With r²SCAN+rVV10, we obtain for I₃NiRb in P6₃/mmc an E_f of -0.86 eV/atom.

With GGA-PBE, we obtain for Bi₂O₆Te in Cmce a net magnetic moment μ of 0.00 Bohr magnetons per atom.

With GGA-PBE, we obtain for CrH₆Ti₂ in P3̄m1 a net magnetic moment μ of 0.00 Bohr magnetons per atom.

With r²SCAN+U+rVV10, we obtain for Ca₂O₈Pt₃ in C2/m an E_f of -1.59 eV/atom.

With r²SCAN, we obtain for La2YC6 in C2/m a mass per unit volume of 5.06 g/cc, an energy above the convex hull of competing phases of 23 meV atom⁻¹, a cohesive energy per atom of 6.74 eV/atom and a density of states at the Fermi level of 0.30 per eV per atom.

Measurements on MnO (rock-salt, Fm-3m) find an ordered moment of 4.7 μB (for Mn). Calculations on NiAs-type MnO in P63/mmc with r²SCAN yield a maximum on-site magnetic moment of 4.13 μ_B, a saturation magnetic polarisation J_s of 0.00 T and an E(lowest non-FM order) − E(FM) of -204 meV per magnetic atom.

Calculations on Fe₂Ge₂Zr in I4/mmm with r²SCAN yield an E_f of -0.35 eV/atom.

With HSE, we obtain for Ge₈SiSn in I4̄ a calculated energy gap of 0.79 eV.

Calculations on In₂NaRbTe₄ in P4/nbm with r²SCAN yield an E_f of -0.81 eV/atom.

Calculations on Li₄O₅Te in I4/m with r²SCAN+rVV10 yield a net magnetic moment μ of 0.00 Bohr magnetons per atom.

Calculations on Ag₂Gd in I4/mmm with r²SCAN+rVV10 yield a net magnetic moment μ of 0.00 Bohr magnetons per atom.

Calculations on FeK₂SbSe₄ in P1̄ with r²SCAN+rVV10 yield a net magnetic moment μ of 0.00 Bohr magnetons per atom.

With r²SCAN, we obtain for Zr2Co in I4/mcm a mass per unit volume of 7.25 g/cc and a density of states at the Fermi level of 0.88 per eV per atom.

Calculations on Al₂GdSi₂ in P3̄m1 with r²SCAN yield a maximum on-site magnetic moment of 7.10 μ_B, a saturation magnetic polarisation J_s of 0.83 T, an abs(P(E_F)) of 18 % and an E(lowest non-FM order) − E(FM) of 4 meV per magnetic atom.

With r²SCAN+rVV10, we obtain for WO3 in P4/nmm a net magnetic moment μ of 0.00 Bohr magnetons per atom.

Calculations on H₆K₂Ni in Fm3̄m with r²SCAN yield an E_f of -0.28 eV/atom.

Calculations on AlHfV in R3̄m with r²SCAN yield a mean atomic volume of 17.0 A^3/atom.

Calculations on Cl₅I₂MoZr in P2/c with r²SCAN+U yield a mean atomic volume of 37.2 A^3/atom.

With GGA-PBE, we obtain for GeMnTe₂ in R3̄m an E_f of -0.05 eV/atom.

Calculations on Cs2CrBr4 in P4/mmm with r²SCAN+U yield an E_f of -1.59 eV/atom.

Calculations on AgBaLiS₂ in I4̄m2 with HSE yield a calculated E_g (direct) of 2.27 eV.

With HSE, we obtain for ZnHfS3 in P3m1 a calculated energy gap of 0.70 eV.

Calculations on Br₄FeK in I4₁/a with r²SCAN+rVV10 yield a net magnetic moment μ of 0.00 Bohr magnetons per atom.

With r²SCAN, we obtain for CuSnO3 in P-1 a mass per unit volume of 6.54 g/cc, an energy above the convex hull of competing phases of 118 meV atom⁻¹ and a cohesive energy per atom of 4.44 eV/atom.

Calculations on B₃TiV in Pmma with r²SCAN yield a mass per unit volume of 5.02 g/cc, an energy above the convex hull of competing phases of 19 meV atom⁻¹, a cohesive energy per atom of 6.60 eV/atom and a density of states at the Fermi level of 0.19 per eV per atom.

With r²SCAN, we obtain for BeIrSr in Imma a mean atomic volume of 17.7 A^3/atom.

When FeOF (rutile, P42/mnm) is measured, the density is 4.53 g/cm³ (directly observed density). With HSE, we obtain for FeOF in Pmn21 a calculated E_g (direct) of 4.00 eV and a mass per unit volume of 4.55 g/cc.

Calculations on Ag₂CdO₄ in P2/c with r²SCAN yield an E_f of -0.32 eV/atom.

Calculations on LiMnO₂ (lithium manganese(III) oxide) in P1 with r²SCAN yield a calculated E_g (direct) of 0.66 eV.

With GGA-PBE, we obtain for Gd₃Mg₂Na₃S₈ in C2 a maximum on-site magnetic moment of 6.88 μ_B, a saturation magnetic polarisation J_s of 0.23 T and an E(lowest non-FM order) − E(FM) of -3.1 meV per magnetic atom.

Calculations on BaBiMnSb in Imm2 with r²SCAN yield a mass per unit volume of 6.74 g/cc, an energy above the convex hull of competing phases of -16 meV atom⁻¹, a cohesive energy per atom of 3.31 eV/atom and a density of states at the Fermi level of 0.04 per eV per atom.

Calculations on AuI₄Na in F222 with GGA-PBE yield a mean atomic volume of 100.7 A^3/atom.